Computed values

When trigonal Fe3Al2Si in P-3m1 is calculated with r²SCAN (remark: the magnetic order is undecided), the net spin moment is 0.00 μB per atom. We ran r²SCAN on Sr5As2S2 in P21/c and found that its volume is 29.6 Å³/atom. We ran r2SCAN+rVV10 on Hg2PoS in R3m and found that its calculated density is 8.48 g/cm³, its E_compound − E_competing phases is 99 meV per atom, its energy of cohesion is 1.80 eV/atom and its DOS at EF is 0.17 per eV per atom. We ran r2SCAN+U on monoclinic CuNiHfO4 in Pc and found that its maximum atomic magnetic moment μ_max is 1.65 μ_B.